Formula; Symmetry; Case; Functional; Remark; Result
Zr2Fe2Ir4CoNi3Ga4; Fmm2, #42; -; DFT (PBEsol); -; "DOS near E_F (about ±0.4 eV) 0.624 states/eV per atom; spin polarisation of the electronic states near the Fermi level -39.54 %; largest atomic spin magnetic moment 2.504 μB"
MnPd2Al4; R-3m, #166; alternating spin-up and spin-down (10-11) planes; HISS; doubtful: it includes the strain energy of another functional's geometry; energy difference ΔE with respect to the ferromagnetically initialised state 123.6 meV per Mn atom
Mn2Ru5RhGa4; Cm; -; PBEsol+DMFT; not the ground state; "long-time d-shell moment in the paramagnet (maximum over sites) 3.010 μB; largest equal-time local magnetic moment of any d shell 3.302 μB"
BaGa2GeO6; R-3, #148; -; HSE06 hybrid DFT; -; calculated direct band gap 5.420 eV